Crystal  Space group  System  Theory  Remark  Result
gaseous CFI  -  name: fluoroiodomethylene  r2SCAN-D4//ωB97X-D3(BJ)  this method's mean absolute error is over its lab check's limit  vertical ionization energy 9.62 eV
amorphous InGaZnO4 of low density (5.53 g/cm³)  -  O atom (bonded to 2 In and 3 Zn at 1.98 to 2.32 Å), defect-free, quenched sample 4  r2SCAN with semicore states  such values missed their lab check; a learned potential made the glass  quadrupole coupling C_Q of ¹⁷O -1.54 MHz
glassy AlF3  -  reaction Al* + 3 F* + H2(g) → Al vacancy + AlHF2(g) + HF(g) at a top Al atom (originally bonded to 5 F), 1.39 nm² slab cell  HSE06-D3(BJ)//r2SCAN+rVV10  r2SCAN+rVV10 missed its lab check on which materials etch; one site of one small amorphous model  overall reaction energy per atom removed 5.37 eV
β-Si3N4(0001) surface with 6.0 NH2 and 6.0 NH groups per nm²  -  surface N atom (bonded to H and Si, and to W of the adsorbate; accepting an H bond from N, donating an H bond to N; level with the adsorbate-free surface's top heavy atom) beside the adsorbed product of the step N-H* + W(NtBu)2(NMe2)2 → N-W(NtBu)2(NMe2)* + HNMe2, areal coverage of 0.67 per square nanometer  r2SCAN on r2SCAN+rVV10 geometries  the product may have lower forms  Bader charge of N (ground state) -1.73 e; Bader charge of N (with the core hole, counting its charge) -1.45 e
clean Mo(110) surface  -  MoO2Cl2 adsorbed on a full inhibitor layer of butanoic acid (bound by nPrCOOH → C4H7O* + O* + ½ H2; 3.9 per nm²), less one molecule per cell,, supercell area 1.54 nm², p_gas = 10 Pa  transition-state theory on optB88-vdW//r2SCAN+rVV10  not checked against measurements; with estimated vibrations  log10 of the equilibrium fractional coverage by the intact molecule, ignoring reactions (400 °C) 0.0
gaseous In(iPr-fmd)2⁺  -  singlet, cation of: bis(N,N'-diisopropylformamidinato)indium  ωB97X-D3(BJ)  -  In-N distance (center to ligand) 2.126 Å; smallest N-In-N angle 63 degrees; largest N-In-N angle 137 degrees
formation of Si(OH)2(ONH2)(SiH3) and SiH4 from NH2OH and Si(OH)2(SiH3)2 in aqueous solution  -  non-ionized species at 1 mol·L⁻¹ in pure water, solvent not modeled explicitly  r2SCAN-D4/SMD//B3LYP-D4  checked against only a few measurements  Gibbs energy of reaction at 25 °C -110.1 kJ/mol
(2×1)-reconstructed Si0.5Ge0.5(100) with each dimer atom capped by one Cl  -  reaction Cl* + SiH2Cl2 → H* + SiHCl3, supercell area 1.22 nm², p_gas = 10 Pa  transition-state theory on optB88-vdW//r2SCAN+rVV10  r2SCAN+rVV10 missed its lab check on sticking probabilities; one random arrangement of the alloy  Arrhenius activation energy of the reaction from the adsorbed state (250 °C) 1.25 eV; log10 of the rate constant of the reaction from the adsorbed state in s⁻¹ (250 °C) -0.7; log10 of the reverse rate constant in s⁻¹ (250 °C) -2.8; log10 of the reaction probability per collision (250 °C) -14.0
non-crystalline In–Ga–Zn oxide with [In]:[Ga]:[Zn] = 2:1:3  -  Zn atom (bonded to 4 O; 3.42 Å from the defect) at interstitial H (charge -1; as H on metal; nearest metals Zn at 1.6 Å, Zn at 1.9 Å, Zn at 2.1 Å, Zn at 2.3 Å and Zn at 3.0 Å)  HSE06 on r2SCAN geometries  such values missed their lab check; a learned potential made the glass; usually not the lowest form at this charge  quadrupole coupling C_Q of ⁶⁷Zn -16.2 MHz
rutile SnO2  P42/mnm, tetragonal  Ge substituting for Sn  DD-RSH-CAM  the carriers may be the host's own; a charge may not be stable; the host's gap may be too wide  transition level above valence band (+2/+1) 1.12 eV; transition level below conduction band (+2/+1) 3.02 eV
Al2Cu  I4/mcm, tetragonal  H hopping between interstitial positions  r2SCAN  not checked against measurements; in at least one functional the barrier is too small to resolve  migration barrier for diffusion along [001] (without zero-point energy) 0.08 eV; migration barrier for diffusion along [001] (with zero-point energy) 0.02 eV
CH3OH on the Al/Sc-terminated (111) surface of Al3Sc  -  -  detailed balance with unit sticking on r2SCAN+rVV10//rev-vdW-DF2  the same calculation in rev-vdW-DF2 missed its lab check on binding energies  log10 of the desorption rate constant in s⁻¹ (200 °C) 5.9; log10 of the desorption rate constant in s⁻¹ (300 °C) 7.5; log10 of the desorption rate constant in s⁻¹ (400 °C) 8.6
trimethylsilylated α-cristobalite SiO2(101) (2.4 OSiMe3/nm², 2.4 OH/nm²)  -  C atom (in C2H4O; bonded to 3 H and C) of reacted MeCHO (turned into C3H7O (with CH3 from the slab, on Si)), areal coverage of 0.61 per square nanometer  PBEsol ΔSCF on r2SCAN+rVV10 geometries  its lab check passed, but had no case like this; one of several forms of this termination; other products may be lower  core-level C 1s binding energy (from the vacuum level of the adsorbate-free surface, calibrated to one measured line) 289.91 eV
RuO(dmpd) adsorbed on Ru(10-15)  -  dmpd: 2,4-dimethylpentadienyl  r2SCAN+rVV10//rev-vdW-DF2  the same calculation in rev-vdW-DF2 missed its lab check  formation energy (against Ru(s), CH4(g), H2O(g) and H2(g)) 4.07 eV
TaN  P-6m2, hexagonal  Ta lattice sites left vacant at random, 24% of Ta sites, equivalent to 11.8 per 100 total lattice sites  r2SCAN on PBEsol geometries  a cell changed shape, which a film might not allow  density of states at the Fermi level 0.23 states/(eV atom)
Si atom adsorbed on the Si-terminated C40-VSi2(10-12) surface  -  bulk-truncated surface, most stable termination  PBEsol  not checked against measurements; uses lower magnetic states in which it wasn't relaxed; this ideal face wouldn't be stable in equilibrium  effective formation energy (against the bulk, stoichiometric crystal at 300 °C) 0.07 eV
Co replacing Si at the (011) twin boundary in C54-phase TiSi2  -  A = 1.13 nm² per solute, unit cell set with c > b > a  r2SCAN  not checked against measurements  segregation energy from a substitutional site in bulk TiSi2 (negative if bound) (most stable site) -0.53 eV
pristine RuAl(110)  -  S atom (bonded to 2 Ru and Al of the surface) of reacted H2S (split into S (on Al and Ru) and 2 × H (on Ru)), areal coverage of 1.00 per square nanometer  PBEsol ΔSCF on r2SCAN+rVV10 geometries  not checked against measurements; other products may be lower  core-level S 2p3/2 binding-energy shift (relative to S bonded to 2 H in gaseous H2S, after adding the adsorbate-free surface's work function) -4.09 eV
P21/c monoclinic phase of ZrO2 with Ge dopants occupying 25% of cation sites  -  σ = 0, single SQS configuration, Zr24Ge8O64  LDA  the monoclinic phase is strongly distorted  mean static permittivity (at fixed strain) 22.3; lowest principal static permittivity (at fixed strain) 16.5; middle principal static permittivity (at fixed strain) 20.5; highest principal static permittivity (at fixed strain) 30.1
diamond cubic Si  Fd-3m  Al on Si's site next to interstitial O, in its lowest form at each charge  HSE06  it may have changed its form  change in formation energy at -2% biaxial strain in the (001) plane in the most favourable orientation (charge -1, Fermi level at the valence band top) 135 meV; change in formation energy at +2% biaxial strain in the (001) plane in the most favourable orientation (charge -1, Fermi level at the valence band top) -437 meV; change in formation energy at +1% strain under uniaxial stress along [110] in the most favourable orientation (charge -1, Fermi level at the valence band top) -146 meV
the gas-phase ion-pair formation e⁻ + Rh(NMe2)3 → Rh(NMe2)2⁺ + NMe2⁻ + e⁻  -  -  r2SCAN-D4//ωB97X-D3(BJ)  not checked against measurements; the double hybrid and the other functionals disagree; a ground state's spin is unsure  thermochemical threshold energy at 0 K 8.63 eV
α-quartz GeO2  P3121, trigonal  B substituting for Ge, charge +1, spin 1, about C1 symmetry, nucleus: O with 1 B at 1.44 Å and 1 Ge at 1.81 Å, 2.41 Å from the atom with the most spin  HSE06  a lower, rearranged state exists  principal ¹⁷O hyperfine value (smallest in size) 0.10 MHz; principal ¹⁷O hyperfine value (middle in size) 20.7 MHz; principal ¹⁷O hyperfine value (largest in size) -71.5 MHz; core-polarization part of the isotropic ¹⁷O hyperfine coupling 32.0 MHz
N on O's site in amorphous In-Ga-Zn oxide (In:Ga:Zn = 1:1:4)  -  mean over sites  HSE06  a learned potential made the glass; not checked against measurements, and a related check on crystals missed; a single hole may be bound too weakly  transition level below conduction band (+1/0) 0.92 eV; transition level below conduction band (0/-1) 0.69 eV; transition level above valence band (+1/0) 1.45 eV; transition level above valence band (0/-1) 1.67 eV
(110) rs-SrO/rs-BaO SL  -  3/1 cation-layer stacking, stress-free  HSE06 on r2SCAN+rVV10 geometries  not checked against measurements  energy relative to 0.75 rock-salt SrO + 0.25 rock-salt BaO 49.6 meV per formula unit
amorphous In-Ga-Zn oxide (In:Ga:Zn = 2:3:1)  -  O atom (bonded to 1 In, 1 Ga and 1 Zn; 2.75 Å from the defect) at interstitial H (charge +1; as a hydroxyl; nearest metals In at 2.7 Å, In at 2.8 Å, In at 2.9 Å, In at 2.9 Å and In at 3.0 Å)  r2SCAN  such values missed their lab check; a learned potential made the glass  quadrupole coupling C_Q of ¹⁷O 5.34 MHz; field-gradient asymmetry η 0.48
gaseous RuH2Cl  -  name: chlorodihydridoruthenium  B2GP-PLYP-D3(BJ)//ωB97X-D3(BJ)  not checked against measurements; a species has a lower, rearranged form  vertical ionization energy 8.75 eV; vertical electron affinity 1.47 eV; adiabatic electron affinity 2.35 eV
gas-phase ion-pair formation e⁻ + Ru(C2Me2)(CO)4 → Ru(C2Me2)(CO)3⁻ + CO⁺ + e⁻  -  C2Me2: 2-butyne  ωB97M-V//ωB97X-D3(BJ)  not checked against measurements; far from the other functionals  thermochemical threshold energy at 0 K 13.94 eV
WC  P-6m2, hexagonal  vacancy-mediated Mg diffusion, W-site substitutional–vacancy pair, vacancy also on the W site  optB86b-vdW on r2SCAN geometries  the same calculation in r2SCAN missed its lab check; may not be converged with the cell's size  activation energy of diffusion at a fixed vacancy concentration 2.71 eV
dissociative attachment (e + SeCl → Se + Cl⁻, gas phase)  -  -  B2GP-PLYP-D3(BJ)//ωB97X-D3(BJ)  not checked against measurements  thermochemical threshold energy at 0 K -0.90 eV
surface reaction Al(CH3)* + H* = Al* + CH4* on the Al/Rh-terminated (110) facet of RhAl  -  -  r2SCAN+rVV10//rev-vdW-DF2  the same calculation in rev-vdW-DF2 missed its lab check  activation barrier from the separately adsorbed reactants 1.96 eV
(Ga, Sb) co-doped anatase TiO2 (4 Ga_Ti + 4 Sb_Ti in 8 f.u.)  -  lowest-energy configuration found, relaxed to zero stress, space group P2/c  r2SCAN+rVV10  not checked against measurements  mean bond length of Ga 1.973 Å; effective coordination number of Ga 5.9; mean bond length of Sb 1.984 Å; effective coordination number of Sb 6
F on O's site in a stack of amorphous HfO2 between Ti3AlC(001) electrodes  -  1.8 Å from the electrode's outer plane at interface 1, at a site bonded to 1 Al + 2 Hf, 7.2×10¹³ per cm²  PBEsol  one site in one model; includes a wider rearrangement of the stack; the oxide holds a little charge at the Fermi level; only its sign was checked against measurements  shift of the electron barrier (positive if the effective work function rises) -0.05 eV